compound	symmetry	case	method	remark	result
amorphous InGaZnO4 (a-InGaZnO4)	-	Ga atom (bonded to 4 O; 3.26 Å from the defect) at an O vacancy holding one H (charge +1; as H on metal; the missing O was bonded to 1 In and 3 Zn; nearest metals Zn at 1.8 Å, Zn at 2.0 Å, In at 2.2 Å, Zn at 2.6 Å and Ga at 3.3 Å)	r²SCAN	such values missed their lab check; a learned potential made the glass; the sign means little, as η is near 1	quadrupole coupling C_Q of ⁷¹Ga 10.5 MHz; field-gradient asymmetry η 0.91
surface reaction HN(CH3)2* → CH3NHCH2* + H* on the Si-terminated MnP-type RhSi(011) surface (axes b < a < c)	-	-	harmonic transition-state theory on RPBE//rev-vdW-DF2	-	log10 of the forward rate constant in s⁻¹ (200 °C) -2.9; log10 of the forward rate constant in s⁻¹ (300 °C) -0.3; log10 of the forward rate constant in s⁻¹ (400 °C) 1.6; log10 of the backward rate constant in s⁻¹ (300 °C, per site at unit coverages) 5.5; log10 of the reaction probability per collision from the gas (300 °C) -10.9
BHCl2* → BCl2* + H* on Mo(321)	-	-	harmonic transition-state theory on r²SCAN+rVV10//rev-vdW-DF2	the same calculation in rev-vdW-DF2 missed its lab check on barriers; a reactant or product has no intact minimum	log10 of the forward rate constant in s⁻¹ (200 °C) 8.3; log10 of the forward rate constant in s⁻¹ (300 °C) 9.2; log10 of the forward rate constant in s⁻¹ (400 °C) 9.9; log10 of the reaction probability per collision from the gas (300 °C) 0.0
O-precovered Ru(0001) (0.25 ML, hcp hollows, 2×2 overlayer)	-	reaction Ru(EtCp)2 → Ru(EtCp)* + EtCp* (dissociative adsorption), surface supercell of 1.01 nm²	RPBE//r²SCAN+rVV10	r2SCAN+rVV10 missed its lab check on barriers	activation barrier (from the adsorbed state) 1.70 eV; transition-state energy (relative to the separated reactants) 2.21 eV; reverse barrier 0.30 eV; overall barrier (largest rise from any state to a later one) 2.21 eV
hydroxylated monoclinic HfO2(-111) bearing 2.3 μ1-OH, 2.3 bridging OH and 2.3 H2O per nm²	-	etch step *Hf + *OH + HF(g) → *Hf-F + H2O(g) (HF turning OH into H2O), cell area 1.31 nm²	r²SCAN+rVV10	not checked against measurements	adsorption energy before reaction (negative if bound) -0.81 eV; reaction energy (from the separated reactants to the separated products) -0.33 eV; reaction energy (from the separated reactants to the separated products, at the best site found) -0.50 eV; reaction energy (from the separated reactants to the adsorbed products, before desorption) -1.51 eV
aqueous-phase Si–O bond scission in the SiO2 cluster model Si(OSiH3)3-OH by HF in the presence of HCl	-	associative reaction path, 1 M etchant as a preformed complex, 3 added explicit waters	PBE0-D3(BJ)/SMD//B3LYP-D4	this method missed its lab check	Gibbs energy of the reactant complex relative to the separated reactants (25 °C) 20.5 kJ/mol; Gibbs energy of the first transition state relative to the separated reactants (Si-F forms and H transfer, 25 °C) 70.0 kJ/mol; Gibbs energy of the first intermediate relative to the separated reactants (adduct, 25 °C) 50.8 kJ/mol; Gibbs energy of the second intermediate relative to the separated reactants (adduct, 25 °C) 50.0 kJ/mol; Gibbs energy of the third intermediate relative to the separated reactants (adduct, 25 °C) 46.9 kJ/mol; Gibbs energy of the fourth intermediate relative to the separated reactants (adduct, 25 °C) 43.8 kJ/mol
non-crystalline Al2O3	-	one H2 molecule, energetically preferred site in one glass model, centered 2.56 Å from the nearest atom of the unperturbed network, closest approach H–O at 2.28 Å, guest at rest	r²SCAN+rVV10	a learned potential made the glass	harmonic wavenumber of the guest with the glass held still (highest mode) 4330 cm-1; harmonic wavenumber of the guest with the glass held still (2nd highest mode) 570 cm-1; harmonic wavenumber of the guest with the glass held still (3rd highest mode) 540 cm-1; harmonic wavenumber of the guest with the glass held still (4th highest mode) 460 cm-1; harmonic wavenumber of the guest with the glass held still (5th highest mode) 370 cm-1; harmonic wavenumber of the guest with the glass held still (6th highest mode) 280 cm-1
hydrogenated amorphous carbon with 36 atomic percent hydrogen (simulated as C96H54)	-	one HCl molecule, at the minimum-energy site of one simulation cell, centre 2.36 Å from the closest atom of the guest-free glass, closest contact H···H = 2.07 Å	r²SCAN on r²SCAN+rVV10 geometries	not checked against measurements; the glass is a bond-switching model; for the intact gas, which may also react with the glass	solution energy (from the free gas, negative if bound) 0.48 eV
a-SiO2 (normal density, bond-switching model)	-	one He atom, one amorphous cell, at its Si7O7 ring bottleneck, nearest atom 2.44 Å from the center in the gas-free matrix, minimum penetrant–matrix distance He–O 2.47 Å	r²SCAN+rVV10	the glass is a bond-switching model	length of the hop over the barrier 4.1 Å; largest net move of an atom of the glass in the hop over the barrier 0.1 Å; barrier of that single hop from its shallower side (at coarser settings) 0.10 eV; barrier of that single hop from its deeper side (at coarser settings) 0.11 eV
(0001) face of beta-Si3N4 bearing 6.0 NH2 and 6.0 NH species per square nanometre	-	surface N atom (bonded to 2 H and Si, and to In of the adsorbate; donating 2 H bonds to N; 0.1 Å below the adsorbate-free surface's top heavy atom) beside intact adsorbed InCl3, surface concentration Γ = 0.67 nm⁻²	r²SCAN ΔSCF on r²SCAN+rVV10 geometries	its lab check passed, but had no case like this	core-level N 1s binding energy (from the vacuum level of the adsorbate-free surface, calibrated to one measured line) 402.86 eV; core-level N 1s binding-energy shift (relative to the substrate's own line) 2.44 eV; initial-state part of the N 1s shift (relative to the substrate's own line) 2.02 eV; final-state (screening) part of the N 1s shift (relative to the substrate's own line) 0.42 eV
otherwise clean Si(001)-2×1 with in-plane strain ε∥ = +1.5%	-	reaction SiH2* → SiH* + H* (decomposition of an adsorbed fragment; the group's H moves to a surface Si atom that is two bonds from its site) bridging the two atoms of one dimer (Si and Si), surface supercell of 2.44 nm²	transition-state theory on rev-vdW-DF2//r²SCAN+rVV10	r2SCAN+rVV10 missed its lab check on barriers; the path was followed in a higher electronic state	log10 of the rate constant of crossing the barrier in s⁻¹ (400 °C) 4.9; log10 of the rate constant of crossing the barrier in s⁻¹ (600 °C) 6.7; log10 of the rate constant of crossing the barrier in s⁻¹ (800 °C) 7.9; log10 of the rate constant of crossing the barrier in s⁻¹ (1000 °C) 8.7
the Σ61 (954)[-111] symmetric tilt grain boundary in fcc Ir	-	-	RPBE	not checked against measurements	work of separation 3.67 J/m²
first intermediate in the aqueous cleavage of the Si-O bond of Si(OH)3-OSiH3 (a cluster model of SiO2) by HF2⁻ with NH4⁺	-	3 further explicit waters, etchant at 1 mol/L, its parts already together, associative path; at this point: adduct	B3LYP-D4/C-PCM	-	Si-O distance (bond to the leaving group) 1.763 Å; Si-F distance (new bond) 1.730 Å; angle between the new bond and the bond to the leaving group 178 degrees
hexagonal Ti	P63/mmc	substitutional P on the Ti site at the maximum of the generalized stacking fault energy (GSFE) curve for 1/3[-12-10] slip on the (10-10) plane	r²SCAN	this method probably overstates the magnetism	distance from P to its nearest atom (on the site nearest the fault plane) 2.553 Å; distance from P to its nearest atom (far from the fault) 2.77 Å
chlorine adatom on free-standing single-layer 1T-ZrS2	-	-	r²SCAN+rVV10	one charge is never the lowest in HSE06 (negative U); such values missed their lab check	transition level above valence band (+1/0) 0.94 eV; transition level below conduction band (+1/0) 0.60 eV; transition level relative to the vacuum level (+1/0) -5.86 eV; transition level above valence band (0/-1) 0.25 eV; transition level below conduction band (0/-1) 1.28 eV; transition level relative to the vacuum level (0/-1) -6.55 eV
HfN	Fm-3m	Ru migration by the vacancy mechanism, on N's site, paired with a vacancy of N	optB86b-vdW on r²SCAN geometries	not checked against measurements	solute-vacancy binding energy (positive if they attract) 0.02 eV